First-principles data

gas-phase reaction HfCl3(dmp) → HfCl3 + dmp, dmp: 3-dimethylaminopropyl; PBE0-D3(BJ); Hf-C bond length to the leaving ligand in the reactant 2.215 angstrom; Hf-N bond length to the leaving ligand in the reactant 2.420 angstrom; Wiberg-Mayer bond order to the leaving group (total) 1.15; q_Bader(LG), reactant (LG = leaving group) -0.44 e; ΔE_elec for dissociation into unrelaxed fragments 498 kJ mol⁻¹
gas-phase reaction Hf(CF3)(NMe2)3 → Hf(NMe2)3 + CF3; PBE0-D3(BJ); Hf-C bond length to the leaving ligand in the reactant 2.320 angstrom; Wiberg-Mayer bond order to the leaving group (total) 0.65; relaxed force constant of the breaking bond 158 N/m; q_Bader(LG), reactant (LG = leaving group) -0.71 e; ΔE_elec for dissociation into unrelaxed fragments 388 kJ mol⁻¹